Simulation summary

| Formula | System | Theory | Remark | Potential energy with respect to the substrate at rest and the projectile at infinite separation [eV] |
|---|---|---|---|---|
| clean W(100) surface | one impact of a neutral 8 eV He atom, incident along the normal, on a line that passes 0.19 Å from W 1.5 Å below the top and 0.21 Å from W 4.7 Å below the top, slab at 0 K, at the moment of the greatest force on the projectile | RPBE on r2SCAN geometries | not checked against measurements; one trajectory, not a mean | 7.71 |